{"formula": "Rb2AuSb", "sg": "Cmcm", "xc": "r2SCAN+rVV10", "mean electron effective mass [electron masses]": 0.42}
{"formula": "Ba2(C3O3N3)(OCN)", "sg": "P-1", "xc": "r2SCAN", "mean electron effective mass [electron masses]": 1.80}
{"formula": "C4H6Ag2F6O7S2", "sg": "P-1", "xc": "r2SCAN+rVV10", "mean electron effective mass [electron masses]": 1.40}
{"formula": "CoFeGe2O6", "sg": "C2/c", "xc": "r2SCAN+U", "mean electron effective mass [electron masses]": 0.37}
{"formula": "CaMg5Se6", "sg": "C2/m", "xc": "r2SCAN", "mean electron effective mass [electron masses]": 0.38}
{"formula": "KLiB2Br8", "sg": "R-3", "xc": "r2SCAN+rVV10", "mean electron effective mass [electron masses]": 1.30}
{"formula": "InCr5S8", "sg": "P1", "xc": "r2SCAN", "mean electron effective mass [electron masses]": 0.91}
{"formula": "Cs2Na3InO4", "sg": "P21/c", "xc": "r2SCAN", "mean electron effective mass [electron masses]": 0.38}
{"formula": "Na2YInO4", "sg": "P2/m", "xc": "r2SCAN", "mean electron effective mass [electron masses]": 0.35}
{"formula": "Cs3SrPb2F9", "sg": "P-3m1", "xc": "r2SCAN", "mean electron effective mass [electron masses]": 1.80}
{"formula": "Ca2C3", "sg": "Fdd2", "xc": "r2SCAN", "mean electron effective mass [electron masses]": 0.69}
{"formula": "Ca2CeZrP4", "sg": "P2/m", "xc": "r2SCAN", "mean electron effective mass [electron masses]": 0.29}